Computed values

compound, space group, functional, calculated Eg [eV]
rhombohedral K2MnReF12, R-3m, HSE06 hybrid DFT, 1.92